{"formula": "α-quartz GeO2", "case": "complex formed by a hydrogen interstitial and a germanium vacancy, charge -3, C1 symmetry, local vibrational mode: the highest of 3, mainly a stretch of O-H", "xc": "HSE06 at r2SCAN's lattice", "remark": "rough, as the stretch pulls hard on its neighbours", "harmonic mode frequency ω (72-site supercell, Brillouin zone sampled at one point) [cm⁻¹]": 2274}
{"formula": "substitutional Ti on an W site at the coincidence interface between tetragonal WSi2(110) and Si-terminated cubic 3C-SiC(111)", "case": "interfacial solute density of one atom per 0.71 nm², 4:9 surface cells in coincidence at 0.2°, SiC side strained by -1.7% and -2.5%", "xc": "DFT (r2SCAN)", "remark": "not checked against measurements; an idealized interface, with no sites tried inside the SiC", "E_seg,FS (substitutional site in bulk WSi2, solute on the WSi2 fracture surface, negative if favourable) [eV]": -0.64}